* WRhPt [Imm2], (110) surface, 8.9 Å film: HSE12s work function 5.14 eV
* tetragonal TaRuAu [I4mm], (110) facet, 9.3 Å slab: WC work function 4.95 eV
* tetragonal Ni₃B [I4̄], (100) facet, 8.3 Å slab: DFT-PBEsol work function 4.94 eV
* tetragonal Ca₃Zn₂Ga [P4/mmm], (110) facet, 10.2 Å slab: N12 work function 2.70 eV
* Pt3NiAl5 [P3m1], (11-20) surface, 6.2 Å film: DFT-r2SCAN work function 4.60 eV
* monoclinic TiSn₂TaS₈ [P2/m], free-standing 2D crystal, 2L: optPBE-vdW (remark: doubtful: the cells may differ in a second way, such as a distortion that only some of them made, so their differences needn't come from the stated change) work function 6.03 eV
* Pt2Al3 [P-3m1], (11-20) surface, 4.2 Å film: DFT-r2SCAN work function 4.86 eV
* monoclinic RuBiAs [P2₁/c], (001) facet, 9.0 Å slab: DFT-r2SCAN work function 4.54 eV